{"compound": "ordered Ba3Mg0.5Zn0.5O4", "space_group": "R32, No. 155", "method": "HISS+SOC", "remark": "without LO-TO splitting", "ω_max(Γ) [1/cm]": 666}